DFT results

Li$_2$ZnSi$_2$O$_6$ (P2) | MACE-MPA-0 (machine-learned potential) | Hill shear modulus: 38.83 GPa | VRH-averaged elastic modulus E: 102.2 GPa | maximum zone-centre phonon frequency ω$_{max}$ of the modelled cell: 1031 cm^-1 | Poisson's ratio (Voigt–Reuss–Hill average): 0.316 | polycrystalline P-wave velocity: 7.323 km s⁻¹ | transverse wave speed c$_T$ in a polycrystalline solid: 3.795 km s⁻¹
TiMoC (P3m1), (11-20) surface, 4.5 Å film | PBE | work function φ: 3.54 eV
(100)-oriented TiCrO$_4$ surface (Pmn2$_1$), slab thickness = 4.4 Å | WC | electron affinity (EA): 4.62 eV
RhCuAl4 (I422) | PBE | cell parameter a: 6.028 Å | c-axis length: 5.053 Å
alpha-Ta2C (P-3m1), neutral Ta vacancy, 27-atom cell | PBEsol | average displacement of first-nearest-neighbor atoms away from the defect site: 0.071 Å | displacement d$_{max}$ of the most displaced host atom: 0.071 Å
Li2O (Fm-3m), (111) surface, 8.0 Å film | PBE | mean NN distance: 1.998 Å | z$_{max}$ − z$_{min}$ of the slab's atomic positions: 6.622 Å | shortest interatomic distance: 1.989 Å
Sn$_2$PtS$_4$Se$_2$ (P3m1), Te$_{Se}$ (next to 3 Pt), substituted fraction x = 1/8 | PBE (remark: doubtful: it includes the strain energy of another functional's geometry) | substitutional energy: 0.26 eV
BiSb3S6 (Cm) | rev-vdW-DF2 | average electron effective mass: 0.24 m_0